Computed values

When Mg2SnSiN4 (space group I-4) (-1.5% biaxial strain in the (001) plane) is calculated with GW (G0W0 from r2SCAN), the theoretical electronic band gap is 3.79 eV.

When Nb$_{3}$Pt$_{2}$ (space group P6$_{3}$/mmc, No. 194) is calculated with revTPSS, the theoretical electronic band gap is 0.00 eV.